Compound, Symmetry, System, Theory, Remark, Result
Ag2ThAu2Se4, C2/m, -, PBEsol, -, density of states N(E) averaged over approximately E_F ± 0.2 eV 0.093 states/eV per atom; VRH shear modulus G 11.16 GPa; isotropic Young's modulus in the Voigt–Reuss–Hill (VRH) scheme 31.62 GPa; ν_H 0.417; polycrystalline longitudinal sound velocity 2.819 km/s; polycrystalline shear wave velocity 1.063 km/s
SrMg2InSn, I4mm, +1.8% shear strain between [110] and [001], MS1, -, density of states N(E) averaged over approximately E_F ± 0.2 eV 0.257 states/eV per atom; elastic strain energy 0.928 meV/atom; tangential stress 0.569 GPa
Zr₂PdN, No. 166, using the Ti₂PdN cell parameters, TM, -, density of states N(E) averaged over approximately E_F ± 0.2 eV 0.524 states/eV per atom; Fermi velocity averaged over the Fermi surface 4.054 10⁵ m/s
SrRuIrO₆, No. 149, -, optB88-vdW, -, density of states N(E) averaged over approximately E_F ± 0.2 eV 0.507 states/eV per atom; spin polarization near the Fermi level 40.59 %; largest single-site spin moment (m_max) 0.775 μB
Ti₅Nb, No. 189, -, HSEsol+SOC, -, density of states N(E) averaged over approximately E_F ± 0.2 eV 0.959 states/eV per atom
W₃N₂, No. 166, -, PBEsol, -, "density of states N(E) averaged over approximately E_F ± 0.2 eV 0.493 states/eV per atom; unscreened plasma energy averaged over polarisation directions 6.878 eV; in-plane Drude plasma frequency 8.253 eV; ħω_p,c 2.389 eV; direction-averaged ρλ 7.838 10⁻¹⁶ Ω m²; resistivity–mean free path product in the basal plane 5.643 10⁻¹⁶ Ω m²"
TiNb3C2, P3m1, -, LDA, -, density of states N(E) averaged over approximately E_F ± 0.2 eV 0.744 states/eV per atom
SrMgCu₂Cd₂, No. 164, -, PBEsol, -, density of states N(E) averaged over approximately E_F ± 0.2 eV 0.436 states/eV per atom; VRH shear modulus G 21.79 GPa; isotropic Young's modulus in the Voigt–Reuss–Hill (VRH) scheme 57.31 GPa; single-crystal elastic constant C11 102.2 GPa; single-crystal elastic constant C12 53.66 GPa; single-crystal elastic constant C13 30.38 GPa
TiPt₂S₂Se₄, No. 156, -, LDA, -, density of states N(E) averaged over approximately E_F ± 0.2 eV 0.303 states/eV per atom
Zr₃NiN, No. 63, -, PBEsol, -, density of states N(E) averaged over approximately E_F ± 0.2 eV 0.519 states/eV per atom
SrIr₂O₆, No. 162, shear strain of +3.6% between the [11-20] and [1-100] directions, BLYP, -, density of states N(E) averaged over approximately E_F ± 0.2 eV 0.872 states/eV per atom; spin polarization near the Fermi level 1.97 %; largest single-site spin moment (m_max) 0.163 μB
ordered Hf₀.₅Ti₀.₅SeTe, No. 6, biaxially strained by +0.5% in the (100) plane, HSE06+D3(BJ), -, density of states N(E) averaged over approximately E_F ± 0.2 eV 0.177 states/eV per atom; elastic strain energy 0.527 meV/atom; ⟨σ_∥⟩ (tension positive) 0.630 GPa
PrIrSi, No. 129, -, MS-B86bl, 4f moments left out, density of states N(E) averaged over approximately E_F ± 0.2 eV 0.513 states/eV per atom; spin polarization near the Fermi level 49.98 %; largest single-site spin moment (m_max) 0.057 μB
CdI2-type TiTe₂, -, shear strain of +3% between the [1-100] and [11-20] directions, HSE06+D3(BJ), -, density of states N(E) averaged over approximately E_F ± 0.2 eV 0.319 states/eV per atom; Fermi velocity averaged over the Fermi surface 5.411 10⁵ m/s; elastic strain energy 2.896 meV/atom; tangential stress 1.237 GPa
Mg6Tl2N, Fm-3m, -, MS0, -, density of states N(E) averaged over approximately E_F ± 0.2 eV 0.424 states/eV per atom
PtZnAgSb, F-43m, -, HSE06, -, density of states N(E) averaged over approximately E_F ± 0.2 eV 0.380 states/eV per atom; Fermi velocity averaged over the Fermi surface 6.926 10⁵ m/s
MoVFeAl, P4mm, -, WC, -, density of states N(E) averaged over approximately E_F ± 0.2 eV 0.748 states/eV per atom; Fermi velocity averaged over the Fermi surface 2.052 10⁵ m/s; spin polarization near the Fermi level 7.43 %; largest single-site spin moment (m_max) 1.603 μB
CaAg₅, No. 216, -, PBEsol+D3(BJ), -, density of states N(E) averaged over approximately E_F ± 0.2 eV 0.421 states/eV per atom
Nb₅Ni, No. 65, 20 GPa, r²SCAN+rVV10, -, density of states N(E) averaged over approximately E_F ± 0.2 eV 0.848 states/eV per atom
TaCrMn, No. 74, -, WC, -, density of states N(E) averaged over approximately E_F ± 0.2 eV 1.217 states/eV per atom; spin polarization near the Fermi level 20.04 %; largest single-site spin moment (m_max) 1.041 μB
Hf₂Ti₂C₃, No. 139, using the Hf₂Mo₂C₃ cell parameters, r²SCAN+SOC, -, density of states N(E) averaged over approximately E_F ± 0.2 eV 0.417 states/eV per atom
Ti₃InB, No. 221, -, HSE12, -, density of states N(E) averaged over approximately E_F ± 0.2 eV 0.426 states/eV per atom; VRH shear modulus G 114.4 GPa; isotropic Young's modulus in the Voigt–Reuss–Hill (VRH) scheme 272.0 GPa; single-crystal elastic constant C11 341.1 GPa; single-crystal elastic constant C12 47.84 GPa; single-crystal elastic constant C44 96.83 GPa
W3VN4, Pm, -, PBEsol, -, density of states N(E) averaged over approximately E_F ± 0.2 eV 0.591 states/eV per atom; VRH shear modulus G 65.43 GPa; isotropic Young's modulus in the Voigt–Reuss–Hill (VRH) scheme 182.2 GPa; ν_H 0.392; polycrystalline longitudinal sound velocity 5.521 km/s; polycrystalline shear wave velocity 2.326 km/s
RhPdNi₂Ge₂, No. 99, -, MS1, -, density of states N(E) averaged over approximately E_F ± 0.2 eV 0.377 states/eV per atom